Calculated properties

An O atom (bonded to 1 Zr at 2.08 Å and 2 Hf at 2.10 to 2.23 Å; 1.9 Å into the orthorhombic Hf0.5Zr0.5O2 from the interface) in a stack of orthorhombic Hf0.5Zr0.5O2(100) on amorphous SiO2 was studied in HSE06 ΔSCF (remark: atoms' shifts narrowly missed their lab check; one small model of the interface; the alloy is an ordered stand-in), where its O 1s core-level shift relative to the mean binding energy inside orthorhombic Hf₀.₅Zr₀.₅O₂ equals 0.02 eV.
The Co(Al) defect in α-alumina (uncharged defects, mean over crystal directions) was studied in r²SCAN + T-matrix and Boltzmann transport (remark: this method missed its lab check), where its lattice thermal conductivity (LTC) with 1 × 10^17 defects/cm^3 at T = 300 K equals 39.5 W/(m K), its k_L (300 K, defect conc. 1e18 cm⁻³) equals 39.5 W/(m K), its phonon contribution to the thermal conductivity at 300 K with 1 × 10¹⁹ defects per cm³ equals 39.2 W/(m K), its lattice contribution to the thermal conductivity at 300 K with 1 × 10²⁰ defects per cm³ equals 36.7 W/(m K) and its lattice part of the thermal conductivity at 300 K with 1 × 10²¹ defects per cm³ equals 26.2 W/(m K).
Within transition-state theory on r²SCAN+rVV10, the reaction O-H* + HfCl4 → O-HfCl3* + HCl at a full inhibitor layer of (dimethylamino)trimethylsilane (bound by SiMe3(NMe2) + H* → SiC3H9* + C2H7N; 2.0 per nm²), less one molecule per cell, on β-Si3N4(0001) with 6.0 OH and 6.0 NH per nm² (1.50 nm² cell, gas at 10 Pa) (remark: not checked against measurements; from a constrained structure, not a true saddle; the slab has a lower form; with estimated vibrations) is found to have a log10(r_net / s⁻¹) per site at 150 °C, competing reactions neglected of -5.1, a log10(r_net / s⁻¹) per site at 250 °C, competing reactions neglected of -1.6 and a log10(r_net / s⁻¹) per site at 350 °C, competing reactions neglected of 0.6.
Within optB88-vdW//rev-vdW-DF2, *HCOOH → *CHOH + *O on Mo(110) predosed with oxygen to 10.7 atoms nm⁻² (slab cell with a surface area of 1.12 nm²) (remark: the same calculation in rev-vdW-DF2 missed its lab check on clean surfaces' barriers; the layer rearranges into a lower form than its reference; the layer has a lower arrangement that the search missed; the barrier may be far too high, as the path may not begin at the reactant's lowest pose; counts from the reactant's rearranged layer; the top may be too high, as its layer is in a higher form than the reactant's) is found to have a forward barrier E_a,fwd, referenced to the adsorbed reactant of 1.15 eV.
Within scalar-relativistic PBE0, the isolated neutral Cr–Mo diatomic system (lowest-energy state found, zero impact parameter, as a function of c.m. collision energy) (remark: not checked against measurements) is found to have a distance of closest approach at 1 eV of 1.622 angstrom, a distance of closest approach at 3 eV of 1.519 angstrom, a distance of closest approach at 10 eV of 1.367 angstrom, a distance of closest approach at 30 eV of 1.200 angstrom, a distance of closest approach at 100 eV of 0.989 angstrom and a distance of closest approach at 300 eV of 0.794 angstrom.
Within HSE06 on r²SCAN geometries, a Zn atom (bonded to 4 O; 3.23 Å from the defect) at an O vacancy (charge 0; the missing O was bonded to 1 In, 1 Ga and 1 Zn; nearest metals Ga at 1.4 Å, In at 1.8 Å, Zn at 2.4 Å, Zn at 3.2 Å and Zn at 3.3 Å) in In-Ga-Zn oxide (amorphous, 1:1:2 metal atomic ratio) (remark: such values missed their lab check; a learned potential made the glass; the sign means little, as η is near 1) is found to have a C_Q(⁶⁷Zn) of -31.3 MHz.
Within PBE0-D3(BJ)/SMD//B3LYP-D4, the oxidation of the Ge-Si bond in the SiGe cluster model GeH(GeH₃)₂-SiH₃ by aqueous peracetic acid (one-step oxidation pathway at c_etchant = 1 M, model with 3 additional explicit H₂O) (remark: this method missed its lab check; the change with temperature is unreliable; ωB97M-V's barriers for Ge and SiGe are far above those from measured etch rates) is found to have a per-bond log10 TST rate (rate in s⁻¹) for 1 M etchant at T = 80 °C of -3.0.
the gas-phase reaction AlH3(NEtMe2) + NH3 → AlH2(NH2)(NEtMe2) + H2 was studied in transition-state theory on ωB97M-V//PBE0-D3(BJ) (remark: not checked against measurements; the barrier from the reactants' complex may be much higher), where its log10 of the pseudo-first-order rate constant in s⁻¹ at 100 Pa of co-reactant and 200 °C equals -6.1, its log10 of the pseudo-first-order rate constant in s⁻¹ at 100 Pa of co-reactant and 300 °C equals -4.6 and its log10 of the pseudo-first-order rate constant in s⁻¹ at 100 Pa of co-reactant and 400 °C equals -3.5.